Relaxed structures from a DFT study of N on As's site at the As core of the 90° Shockley partial in GaAs (F-43m)

They can include metastable forms and reference structures, such as a clean host or a free molecule. Learned potentials proposed many of the starting structures, and made any amorphous part.

The defect in the dipole's cell (As287Ga288N), relaxed in r2SCAN:
576
Lattice="19.6274 -19.6999 0.0151 21.968 19.6999 -0.0305 0 0 16.0337" pbc="T T T"
As 20.434 -16.826 0.025
Ga 22.722 -15.991 0.021
As 15.676 -13.541 0.023
As 22.621 -13.537 0.011
Ga 17.991 -12.713 0.02
As 10.982 -10.271 0.026
As 17.964 -10.252 0.012
Ga 13.31 -9.429 0.004
Ga 20.282 -9.433 0.006
As 20.317 -6.973 0.002
Ga 29.497 -6.182 -0.004
Ga 8.6 -6.135 0.022
Ga 15.697 -6.145 0.002
As 8.509 -3.67 0.025
Ga 3.813 -2.878 0.024
Ga 18.184 -2.867 -0.003
As 18.526 -0.42 -0.005
As 38.143 -0.431 0.024
Ga 1.114 0.417 0.03
As 35.455 2.813 0.016
As 14.357 3.009 -0.009
Ga 30.616 3.598 0.039
Ga 37.751 3.698 0.008
Ga 16.645 3.769 -0.009
As 30.61 6.084 0.016
As 16.709 6.204 0
As 23.589 6.158 -0.01
Ga 32.946 6.932 0.007
Ga 19.007 7.006 -0.008
Ga 25.926 6.959 -0.005
As 25.953 9.424 -0.002
As 19.021 9.452 0.002
Ga 28.282 10.236 0.011
Ga 14.418 10.262 0.022
Ga 21.322 10.269 -0.006
As 21.279 12.724 -0.001
As 28.252 12.708 0
Ga 16.659 13.534 0.018
Ga 23.584 13.537 -0.005
As 23.475 15.995 -0.007
Ga 18.817 16.817 0.012
As 36.178 -3.725 0.057
Ga 31.761 -2.627 0.096
N 31.758 -0.723 0.074
As 3.468 -0.421 0.076
Ga 35.773 0.342 0.118
Ga 7.9 0.421 0.074
As 14.376 12.705 0.066
Ga 13.897 0.626 0.247
Ga 11.63 0.622 1.326
Ga 31.32 0.197 1.64
As 12.234 -3.578 1.864
As 28.913 -0.519 1.907
Ga 24.347 0.415 1.915
As 10.969 2.941 1.902
Ga 8.706 7.032 1.947
As 16.982 -16.821 2.036
Ga 19.279 -15.987 2.031
As 19.168 -13.533 2.02
As 26.047 -13.496 1.99
Ga 14.469 -12.755 2.028
Ga 21.47 -12.711 2.013
As 14.465 -10.269 2.016
As 21.436 -10.257 2.007
As 28.312 -10.238 1.983
Ga 30.621 -9.465 1.992
Ga 9.819 -9.415 2.034
Ga 16.796 -9.436 2.019
Ga 23.737 -9.429 2.003
As 16.836 -6.965 2.019
As 23.764 -6.979 1.997
As 30.605 -7.041 1.989
As 9.828 -6.916 2.021
Ga 19.173 -6.151 2.009
Ga 26.071 -6.171 1.987
Ga 12.173 -6.068 1.951
As 5.026 -3.683 2.035
As 19.301 -3.688 2.011
As 26.164 -3.722 1.979
Ga 21.643 -2.857 1.992
Ga 28.478 -2.949 1.961
Ga 14.672 -2.819 1.98
As 21.978 -0.409 1.972
Ga 17.487 0.433 2.017
Ga 39.28 0.422 2.003
As 31.785 2.638 2.008
As 4.24 2.875 2.01
As 17.716 2.886 1.996
As 24.649 2.864 1.972
Ga 34.195 3.542 2.01
Ga 27.037 3.639 1.971
Ga 20.028 3.709 1.992
Ga 6.491 3.767 1.967
Ga 13.215 3.835 1.971
As 27.1 6.115 1.99
As 34.11 6.052 2.005
As 20.13 6.164 1.995
As 13.27 6.253 1.998
Ga 29.456 6.9 2.036
Ga 15.573 7.015 2.003
Ga 22.443 6.987 1.994
As 22.474 9.445 1.999
As 29.47 9.399 2.014
As 15.572 9.453 2.014
Ga 17.867 10.266 2.004
Ga 24.792 10.26 2
As 17.822 12.711 2.01
As 24.762 12.724 2.002
Ga 20.111 13.535 2.004
Ga 27.082 13.551 2.006
As 20 15.985 2.002
Ga 22.283 16.812 1.995
As 21.982 19.271 1.998
Ga 32.843 -6.103 2.057
As 32.777 -3.646 2.116
Ga 7.344 -2.812 2.069
Ga 35.054 -2.807 2.057
As 15.184 -0.399 2.06
As 34.513 -0.432 2.056
Ga 4.64 0.428 2.071
As 7.03 -0.353 2.207
As 11.756 -0.365 3.662
Ga 11.171 -2.766 3.92
As 25.404 -0.43 3.934
Ga 27.747 0.358 3.863
Ga 35.834 0.378 3.897
Ga 9.86 3.819 3.934
As 9.848 6.247 3.944
As 20.438 -16.824 4.035
Ga 22.725 -15.988 4.029
As 15.686 -13.538 4.028
As 22.617 -13.539 4.018
Ga 18 -12.713 4.023
Ga 24.907 -12.712 4.009
As 10.981 -10.287 4.03
As 17.972 -10.254 4.018
As 24.866 -10.268 4.005
Ga 27.162 -9.462 3.992
Ga 13.3 -9.405 4.011
Ga 20.288 -9.435 4.012
As 20.326 -6.977 4.007
As 27.162 -7.033 3.994
As 13.32 -6.91 3.989
Ga 29.47 -6.3 3.996
Ga 15.675 -6.116 4.02
Ga 22.64 -6.148 3.999
Ga 8.671 -6.028 4.031
As 29.479 -3.897 3.974
As 22.761 -3.694 3.992
As 36.216 -3.728 4.017
As 15.771 -3.644 4.028
As 8.694 -3.512 4.036
Ga 3.788 -2.89 4.03
Ga 25.084 -2.874 3.978
Ga 18.155 -2.847 4.01
As 3.457 -0.431 4.031
As 38.192 -0.421 4.008
Ga 1.129 0.423 4.019
Ga 20.87 0.426 4.001
As 28.179 2.788 3.991
As 35.448 2.835 4.024
As 14.292 2.889 3.958
As 21.158 2.877 3.991
As 7.576 2.996 3.993
Ga 16.588 3.709 3.995
Ga 23.5 3.698 3.977
Ga 37.752 3.703 4.004
As 30.628 5.984 4.03
As 16.681 6.163 4.003
As 23.601 6.161 3.991
Ga 32.943 6.91 4.008
Ga 12.14 7.043 3.998
Ga 18.986 6.979 3.998
Ga 25.938 6.969 3.988
As 19.008 9.43 4.003
As 25.974 9.443 3.998
As 12.128 9.468 3.997
Ga 14.423 10.276 4.005
Ga 21.311 10.256 4.003
Ga 28.309 10.274 4.007
As 14.386 12.715 4.012
As 21.27 12.71 4.006
As 28.308 12.765 4.003
Ga 16.673 13.532 4.012
Ga 23.574 13.527 4.004
As 23.458 15.984 4.002
Ga 18.848 16.824 4.006
As 18.509 -0.4 4.058
Ga 14.059 0.422 4.053
Ga 30.633 3.439 4.062
Ga 31.671 -2.929 4.211
Ga 8.055 0.61 4.272
As 31.166 -0.544 4.653
Ga 10.319 0.612 5.35
As 28.912 -0.63 5.755
As 10.947 2.934 5.913
As 16.97 -16.822 6.047
Ga 19.272 -15.992 6.041
As 19.163 -13.536 6.032
As 26.044 -13.498 6.026
Ga 14.506 -12.711 6.029
Ga 21.467 -12.717 6.026
As 21.431 -10.262 6.019
As 14.483 -10.24 6.014
As 28.31 -10.248 5.996
Ga 30.612 -9.461 6.021
Ga 9.819 -9.42 6.03
Ga 16.811 -9.426 6.019
Ga 23.732 -9.436 6.007
As 16.849 -6.963 6.011
As 23.755 -6.988 6.006
As 30.609 -7.037 6.02
As 9.827 -6.921 6.032
Ga 26.062 -6.193 5.998
Ga 12.169 -6.068 6.011
Ga 19.182 -6.148 6.009
As 26.135 -3.751 5.992
As 5.003 -3.71 6.027
As 19.309 -3.69 6.002
As 12.223 -3.572 6.006
Ga 28.442 -3.019 5.957
Ga 21.65 -2.86 5.994
Ga 35.093 -2.916 6.026
Ga 7.312 -2.834 6.022
As 34.857 -0.458 5.964
As 21.99 -0.414 5.991
Ga 24.328 0.427 5.95
Ga 39.308 0.426 6.001
As 4.233 2.884 6.021
As 17.697 2.881 6.003
As 24.636 2.874 5.984
Ga 13.237 3.738 5.968
Ga 20.022 3.699 5.993
Ga 27.007 3.672 5.969
Ga 34.254 3.666 6.037
Ga 6.498 3.765 6.024
As 27.091 6.136 5.994
As 34.159 6.135 6.019
As 13.258 6.183 5.985
As 20.125 6.158 6.001
Ga 29.451 6.907 6.005
Ga 8.708 7.018 5.965
Ga 15.552 7.001 6
Ga 22.442 6.976 5.995
As 15.561 9.445 6.008
As 22.47 9.436 6.005
As 29.468 9.402 6.006
Ga 17.864 10.247 6.005
Ga 24.79 10.246 6.002
As 17.826 12.69 6.003
As 24.754 12.709 6.006
Ga 20.113 13.532 6.011
Ga 27.072 13.528 6.003
As 20.007 15.985 6.011
Ga 22.291 16.818 6.011
As 22.021 19.282 6.011
Ga 32.904 -6.247 6.067
As 32.871 -3.826 6.121
Ga 14.634 -2.789 6.054
As 6.776 -0.413 6.105
Ga 4.481 0.429 6.058
Ga 17.33 0.435 6.059
As 31.94 2.767 6.131
As 14.932 -0.335 6.191
Ga 32.574 0.356 6.402
As 10.189 -0.396 7.672
Ga 27.901 0.396 7.842
Ga 10.823 -2.795 7.922
As 25.497 -0.421 7.911
Ga 9.873 3.783 7.931
As 20.436 -16.825 8.049
Ga 22.723 -15.99 8.041
As 15.679 -13.536 8.04
As 22.623 -13.535 8.03
Ga 17.995 -12.712 8.037
Ga 24.903 -12.673 8.019
As 10.981 -10.267 8.042
As 17.966 -10.25 8.029
As 24.877 -10.232 8.014
Ga 13.31 -9.426 8.021
Ga 20.284 -9.431 8.022
Ga 27.182 -9.428 8
As 20.319 -6.972 8.018
As 27.202 -6.985 8.004
As 13.35 -6.948 7.996
Ga 29.51 -6.194 8.019
Ga 8.598 -6.137 8.037
Ga 15.697 -6.143 8.018
Ga 22.637 -6.148 8.01
As 36.226 -3.785 8.02
As 8.506 -3.671 8.042
As 15.822 -3.683 8.012
As 22.759 -3.689 8.003
As 29.567 -3.744 8.005
Ga 3.814 -2.881 8.045
Ga 18.183 -2.865 8.011
Ga 25.084 -2.862 7.986
As 18.527 -0.417 8.006
As 38.243 -0.437 8.018
Ga 20.86 0.429 7.98
Ga 35.932 0.374 7.953
As 28.198 2.839 7.958
As 35.451 2.816 8.042
As 7.627 2.888 8.006
As 21.148 2.877 7.999
As 14.356 3.01 8.006
Ga 23.49 3.702 7.988
Ga 37.755 3.703 8.03
Ga 16.642 3.776 8.004
As 30.611 6.082 8.03
As 9.84 6.213 7.963
As 16.703 6.213 8.009
As 23.591 6.158 8.002
Ga 32.946 6.938 8.019
Ga 12.139 6.995 7.989
Ga 19.005 7.007 8.006
Ga 25.929 6.958 8.003
As 12.133 9.421 7.994
As 25.953 9.423 8.01
As 19.017 9.452 8.014
Ga 14.43 10.226 8.029
Ga 28.287 10.223 8.016
Ga 21.32 10.266 8.011
As 21.277 12.721 8.017
As 28.253 12.7 8.012
Ga 16.686 13.479 8.013
Ga 23.584 13.535 8.014
As 23.476 15.993 8.016
Ga 18.849 16.798 8.021
As 3.477 -0.423 8.105
Ga 1.13 0.419 8.073
Ga 7.896 0.418 8.092
Ga 30.61 3.594 8.06
As 14.4 12.658 8.063
Ga 31.884 -3.014 8.189
Ga 13.897 0.626 8.263
As 32.452 -0.636 8.712
Ga 11.631 0.62 9.341
As 34.709 -0.617 9.831
As 12.234 -3.576 9.88
As 28.767 -0.48 9.916
Ga 24.324 0.423 9.922
As 10.97 2.939 9.918
As 19.165 -13.535 10.04
As 26.043 -13.503 10.008
Ga 14.464 -12.757 10.044
Ga 21.468 -12.713 10.031
As 14.463 -10.27 10.033
As 21.434 -10.258 10.024
As 28.304 -10.255 10.001
Ga 30.615 -9.501 10.009
Ga 16.794 -9.438 10.035
Ga 23.736 -9.43 10.02
As 30.603 -7.081 10.01
As 16.834 -6.967 10.036
As 23.763 -6.979 10.013
As 9.828 -6.914 10.038
Ga 19.17 -6.152 10.024
Ga 26.07 -6.171 10.003
Ga 12.173 -6.067 9.968
As 19.296 -3.689 10.025
As 26.16 -3.717 9.992
Ga 35.103 -3.034 10.044
Ga 21.635 -2.857 10.002
Ga 28.471 -2.938 10.002
Ga 14.672 -2.817 9.997
As 21.963 -0.409 9.984
Ga 17.49 0.436 10.03
Ga 39.261 0.423 10.046
As 4.24 2.871 10.03
As 17.715 2.891 10.01
As 24.643 2.869 9.986
Ga 34.154 3.55 10.037
Ga 20.028 3.711 10.007
Ga 27.026 3.652 9.991
Ga 6.49 3.761 9.985
Ga 13.216 3.832 9.987
As 27.095 6.123 10.006
As 34.1 6.057 10.021
As 13.27 6.248 10.014
As 20.128 6.167 10.012
Ga 29.45 6.908 10.049
Ga 8.701 7.018 9.964
Ga 15.575 7.009 10.023
Ga 22.444 6.985 10.009
As 15.573 9.444 10.04
As 22.472 9.444 10.017
As 29.468 9.404 10.029
Ga 17.869 10.255 10.026
Ga 24.792 10.257 10.016
As 17.824 12.7 10.035
As 24.761 12.721 10.02
Ga 20.112 13.528 10.026
Ga 27.082 13.545 10.02
As 20.001 15.98 10.029
Ga 22.283 16.81 10.02
As 21.967 19.269 10.033
As 16.98 -16.823 10.058
Ga 19.28 -15.989 10.053
Ga 9.819 -9.412 10.05
Ga 32.891 -6.3 10.115
As 5.026 -3.687 10.055
Ga 7.344 -2.814 10.087
As 15.187 -0.397 10.075
Ga 4.641 0.425 10.099
As 31.706 2.759 10.128
As 32.851 -3.882 10.215
As 7.03 -0.356 10.228
Ga 31.02 0.38 10.391
As 11.757 -0.364 11.679
Ga 11.173 -2.765 11.937
Ga 27.641 0.385 11.887
Ga 22.725 -15.991 12.047
As 15.668 -13.555 12.045
As 22.613 -13.543 12.036
Ga 17.987 -12.726 12.041
Ga 24.903 -12.718 12.026
As 10.98 -10.282 12.049
As 17.964 -10.264 12.035
As 24.859 -10.275 12.022
Ga 27.155 -9.474 12.008
Ga 13.299 -9.404 12.03
Ga 20.281 -9.442 12.029
As 20.318 -6.983 12.023
As 27.149 -7.046 12.008
As 13.32 -6.909 12.006
Ga 29.459 -6.333 12.01
Ga 22.632 -6.153 12.014
Ga 15.674 -6.116 12.038
Ga 8.672 -6.028 12.048
As 29.449 -3.928 11.991
As 22.745 -3.698 12.004
As 15.771 -3.644 12.045
Ga 25.062 -2.878 11.989
Ga 18.154 -2.847 12.027
As 25.334 -0.427 11.963
As 38.049 -0.433 11.992
Ga 20.868 0.427 12.021
Ga 35.636 0.389 12.02
As 28.152 2.808 12.021
As 35.403 2.839 12.04
As 14.293 2.889 11.976
As 21.156 2.877 12.008
As 7.577 2.992 12.01
Ga 16.59 3.708 12.014
Ga 23.497 3.698 11.997
Ga 37.738 3.683 12.022
Ga 9.86 3.814 11.95
As 9.847 6.24 11.962
As 16.681 6.162 12.026
As 23.6 6.16 12.009
Ga 32.938 6.917 12.035
Ga 12.14 7.031 12.017
Ga 18.986 6.98 12.02
Ga 25.937 6.97 12.011
As 19.006 9.433 12.03
As 25.973 9.443 12.016
As 12.128 9.453 12.018
Ga 21.31 10.255 12.024
Ga 28.306 10.278 12.024
As 21.267 12.71 12.031
As 28.308 12.767 12.019
Ga 16.676 13.501 12.048
Ga 23.572 13.525 12.024
As 23.454 15.983 12.026
Ga 18.836 16.818 12.028
As 20.439 -16.828 12.054
As 36.218 -3.756 12.079
As 8.696 -3.513 12.053
Ga 3.785 -2.892 12.05
As 3.445 -0.433 12.055
As 18.508 -0.4 12.075
Ga 1.111 0.416 12.051
Ga 14.061 0.423 12.069
As 30.602 6.053 12.084
Ga 14.432 10.231 12.056
As 14.402 12.659 12.105
Ga 31.664 -3.044 12.2
Ga 30.59 3.549 12.16
Ga 8.059 0.607 12.29
As 31.133 -0.649 12.658
Ga 10.323 0.612 13.369
As 28.848 -0.646 13.725
As 10.948 2.934 13.932
As 19.155 -13.544 14.049
As 26.044 -13.5 14.042
Ga 14.488 -12.732 14.049
Ga 21.459 -12.723 14.042
As 14.475 -10.254 14.031
As 21.424 -10.268 14.036
As 28.308 -10.251 14.013
Ga 30.611 -9.466 14.036
Ga 16.804 -9.435 14.036
Ga 23.725 -9.442 14.024
As 16.845 -6.97 14.028
As 23.745 -6.995 14.02
As 30.596 -7.044 14.038
Ga 19.178 -6.153 14.026
Ga 26.05 -6.201 14.013
Ga 12.171 -6.067 14.029
As 26.105 -3.759 13.999
As 5.005 -3.71 14.043
As 19.306 -3.694 14.019
As 12.225 -3.571 14.024
Ga 28.409 -3.045 13.98
Ga 21.646 -2.864 14.015
Ga 7.314 -2.835 14.039
As 21.978 -0.416 14.02
Ga 24.31 0.429 14
Ga 39.194 0.409 14.021
As 4.236 2.882 14.037
As 17.698 2.878 14.022
As 24.625 2.874 14.01
Ga 13.239 3.737 13.988
Ga 20.022 3.697 14.012
Ga 26.993 3.67 14.008
Ga 6.5 3.764 14.04
As 27.085 6.138 14.022
As 34.138 6.104 14.037
As 13.259 6.182 14.007
As 20.126 6.156 14.021
Ga 8.707 7.016 13.981
Ga 15.556 6.991 14.032
Ga 22.443 6.975 14.015
As 22.472 9.434 14.023
As 29.46 9.429 14.035
Ga 24.791 10.246 14.022
Ga 17.862 10.255 14.036
As 24.755 12.709 14.023
Ga 20.105 13.54 14.033
Ga 27.072 13.528 14.02
As 19.991 15.996 14.039
Ga 22.276 16.823 14.03
As 21.949 19.281 14.02
As 16.958 -16.83 14.058
Ga 19.265 -16.001 14.054
Ga 9.819 -9.416 14.051
As 9.828 -6.918 14.05
Ga 32.871 -6.207 14.114
Ga 35.055 -2.919 14.071
Ga 14.636 -2.789 14.072
As 34.718 -0.479 14.092
As 6.779 -0.413 14.122
Ga 4.485 0.428 14.071
Ga 17.332 0.434 14.079
Ga 34.193 3.623 14.08
Ga 29.431 6.946 14.053
As 15.566 9.433 14.057
As 17.818 12.702 14.054
As 32.815 -3.771 14.192
As 14.933 -0.335 14.209
As 31.892 2.678 14.17
Ga 32.375 0.186 14.578
As 10.192 -0.396 15.689
Ga 10.825 -2.794 15.939
As 25.518 -0.429 15.936
Ga 27.945 0.361 15.898
Ga 9.874 3.788 15.949
Ga 24.902 -12.673 16.034
As 24.875 -10.233 16.03
Ga 27.179 -9.426 16.016
As 27.194 -6.985 16.017
As 13.35 -6.95 16.013
Ga 22.636 -6.15 16.028
As 15.823 -3.684 16.03
As 22.758 -3.691 16.022
As 29.564 -3.747 15.996
Ga 25.083 -2.866 16.01
Ga 20.857 0.426 16.01
As 28.205 2.819 15.979
As 7.629 2.891 16.023
As 21.146 2.875 16.02
Ga 23.486 3.702 16.015
As 9.842 6.218 15.981
Ga 12.14 7.003 16.008
As 12.131 9.432 16.015
